Computed values

* Cu9Zn2 in C2/m: r²SCAN unit-cell parameter a 13.01 angstrom, b-axis length 3.613 angstrom, c-axis length 5.715 angstrom, ρ 9.002 g/cm^3, mean nearest-neighbour (NN) spacing 2.534 angstrom, β angle of the conventional unit cell 105.2 degrees